DFT results

- YIn₃S₆ (P2₁/m, no. 11), Fe atom occupying an In lattice site, Wyckoff position 2e at (0.98, 0.25, 0.7): r2SCAN with HSE06 band edges (remark: further charges may be stable) zero phonon line (electron capture at charge +3) 1.45 eV, relaxation energy (electron capture at charge +3) 0.25 eV, mean phonon energy (electron capture at charge +3) 25 meV, classical barrier to nonradiative capture (electron capture at charge +3) 1.47 eV, emission peak if radiative (electron capture at charge +3) 1.20 eV, emission width at 300 K (electron capture at charge +3) 0.28 eV